DFT results

A neutral missing yttrium atom in ZnCuRhY3Mg3 [P3] (27-atom cell, from the pure elements) was studied in optB88-vdW (remark: doubtful: it includes the strain energy of another functional's geometry), where its defect formation enthalpy ΔH_f equals 2.72 eV.

A neutral missing scandium atom in Sc2LaNO2 [P-3m1] (24-atom cell, from the pure elements) was studied in DFT (LDA) (remark: doubtful: it includes the strain energy of another functional's geometry), where its defect formation enthalpy ΔH_f equals 5.03 eV.